Calculations on a Ta$_{\mathrm{i}}$ center in Si (charge +2, spin 3/2, about Td symmetry, nucleus: Si with 4 Si at 2.35 to 2.36 Å, 5.96 Å from the atom with the most spin, mean of 12 alike) with r2SCAN on HSE06 geometries (remark: sensitive to the k-mesh) yield a net spin on the atom (in its Voronoi cell) of 0.010 electrons.
Calculations on an Al$_{\mathrm{Si}}$ center in 4H-SiC (4H polytype, charge 0, spin 1/2, on the hexagonal site of Si, about C1 symmetry, nucleus: C with 4 Si at 1.88 to 1.90 Å, 3.01 Å from the atom with the most spin) with DD-PBE0 on HSE06 geometries (remark: the cell is far too small for this state; sensitive to the k-mesh) yield a net spin on the atom (in its Voronoi cell) of 0.049 electrons.